| Crystal | Symmetry | Case | experimental value | Method | Remark | Result |
|---|---|---|---|---|---|---|
| Sr3Ni2Au6Sn3 | C2/m | - | - | GGA-PBE | - | largest single-site spin moment (m_max) 0.000 μB |
| TiReTe4 | P-6m2 | - | - | r2SCAN meta-GGA | doubtful | largest single-site spin moment (m_max) 0.802 μB |
| Mn7CoCr4O16 | C222 | - | - | r2SCAN meta-GGA | - | largest single-site spin moment (m_max) 4.460 μB |
| Pb2NiNb2O8 | P21/m | - | - | PBE+U | - | largest single-site spin moment (m_max) 1.770 μB |
| CdCl2-type CoCl2 | - | - | ordered moment 3.1 μB (rhombohedral, for Co, neutron diffraction) | GGA-PBEsol | - | largest single-site spin moment (m_max) 2.440 μB |
| EuZn2Ge2 | P4/nmm | +3% biaxial strain in the (110) plane | - | GGA-PBEsol | - | largest single-site spin moment (m_max) 6.559 μB; E_strain 13.77 meV/atom; mean in-plane stress σ_∥ (positive = tensile) 3.770 GPa |
| CoCrCl6 | - | nanosheet | - | DFT-LDA | - | largest single-site spin moment (m_max) 2.672 μB |
| Fe4C | Pm-3m | - | - | DFT-LDA | - | largest single-site spin moment (m_max) 2.686 μB |